Computed values

β-Si3N4(0001) with 6.0 OH and 6.0 NH per nm², carrying the product of O-H* + Ru(tmm)(CO)3 → O-Ru(CO)3(tmm·H)*, H2 adsorbed, 1.50 nm² supercell by transition-state theory on optB88-vdW//r2SCAN+rVV10 (remark: not checked against measurements; the slab has a lower form) -> Arrhenius Ea for molecular desorption at 250 °C 0.01 eV, base-10 logarithm of the rate constant for desorption of the intact molecule in s⁻¹ at 150 °C 12.6, base-10 logarithm of the rate constant for desorption of the intact molecule in s⁻¹ at 250 °C 12.6, base-10 logarithm of the rate constant for desorption of the intact molecule in s⁻¹ at 350 °C 12.6, base-10 logarithm of the rate constant for desorption of the intact molecule in s⁻¹ at 450 °C 12.6